Calculated properties

brownmillerite-type Ca2Al2O5, Na incorporated on the Ca sublattice, 1 in 8
functional: SCAN+rVV10
remark: doubtful: the moment doesn't fit the electron count, so bands are partly filled on this k-mesh
cell spin magnetic moment: 0.786 μB
largest atomic spin magnetic moment: 0.106 μB

Sr3V2AsO7 in Cm, middle pair
functional: vdW-DF-cx
cell spin magnetic moment: 2 μB
largest atomic spin magnetic moment: 0.877 μB

21R-SiC, S incorporated on the C sublattice (site 6 of 7), 4.76% S
functional: r²SCAN+D4
remark: doubtful: the cell isn't fully relaxed
cell spin magnetic moment: 0.250 μB
largest atomic spin magnetic moment: 0.021 μB

Cs2CdS2 in Ibam, Cu substituting for Cd, 1 in 6
functional: r²SCAN+D4
cell spin magnetic moment: 1 μB
largest atomic spin magnetic moment: 0.423 μB